crystal  symmetry  system  theory  remark  result
Sr3NiPtO6  R-3c  -  r2SCAN meta-GGA  -  average volume per atom 13.5 A^3/atom
orthorhombic BaMgNi2  Pmma  (102)-oriented surface  r2SCAN meta-GGA  -  surface formation energy 0.49 J/m^2
orthorhombic C3NbTi2  Pnma  -  r2SCAN meta-GGA  -  theoretical density 5.90 g/cm³; energy above the convex hull of competing phases -2 meV per atom; E_coh per atom 7.34 eV/atom; density of states at the Fermi level 0.25 per eV per atom
rhombohedral F3LiPb  R3c  (11-20)-oriented surface  r2SCAN meta-GGA  -  ionization potential 7.45 eV
tetragonal CdSnTe4Tl2  I-42m  -  HSE06 hybrid DFT  -  calculated smallest direct gap 0.91 eV; calculated band gap with SOC 0.68 eV
Ba4SrHf5O15  R-3m  neutral O vacancy, O-rich  r2SCAN meta-GGA  -  formation energy E_f 7.01 eV
L12 Al3Gd  -  -  r2SCAN meta-GGA  -  total magnetic moment per atom 0.00 μ_B/atom
rhombohedral Bi3InO6  R-3  interstitial iron atom  the study of a defect (r2SCAN, against HSE06's band edges)  -  energy of formation of the defect with the Fermi energy at the gap centre, in the growth limit that favours it 1.70 eV; energy to form the interstitial from its elemental reservoir at a mid-gap Fermi level 0.69 eV
YRh3Sb  I4mm  -  r2SCAN meta-GGA  -  theoretical density 9.08 g/cm³; energy above the convex hull of competing phases 85 meV per atom; E_coh per atom 5.20 eV/atom; density of states at the Fermi level 0.59 per eV per atom
tetragonal Mg2N4SiSn  I-42m  -  HSE06 hybrid DFT  -  average volume per atom 12.0 A^3/atom
Cs2GeO2Se  P-1  -  r2SCAN+rVV10  -  formation energy -1.67 eV/atom
cubic Er2Ge2O7  Fd-3m  -  a search for surface states (r2SCAN)  may differ on a face or cut of like energy; a learned potential puts a cut that couldn't be used 0.39 J/m² lower; 4f levels left out  calculated extension of empty surface states into the gap from the conduction band edge 0.49 eV; calculated extent of occupied surface states into the band gap 0.84 eV; calculated energy range of the band gap covered by surface states 1.33 eV
tetragonal Nb3S2  I4/mmm  (110)-oriented surface, slab: large  RPBE  -  energy of hydrogen adsorption with the revised Perdew–Burke–Ernzerhof (RPBE) functional -0.63 eV
rhombohedral Li2NbO6Ta  R3  lithium on the tantalum site  r2SCAN, against HSE06's band edges  -  position of the defect's donor level below E_CBM 3.36 eV; acceptor ionization energy ΔEA from the valence band edge 1.99 eV; deepest defect energy level (above the VBM or below the CBM, whichever is closer) 1.99 eV
Hf2CN  R-3m  (01-18) surface  r2SCAN meta-GGA  -  surface formation energy 1.77 J/m^2
monoclinic GdI6K2Tl  C2  -  r2SCAN+U ΔSCF, scaled to measurement  -  predicted lowest Ce³⁺ 4f → 5d excitation energy 3.23 eV